DFT results

amorphous InGaZnO4 of low density (5.24 g/cm³), O atom (bonded to 1 In, 1 Ga and 1 Zn; 3.86 Å from the defect) at interstitial H (charge +1; as a hydroxyl; nearest metals Ga at 2.5 Å, Ga at 2.6 Å, Zn at 2.6 Å, In at 2.7 Å and Ga at 2.9 Å) by LAK on r²SCAN geometries (remark: such values missed their lab check; a learned potential made the glass) => ¹⁷O quadrupolar coupling constant C_Q 3.64 MHz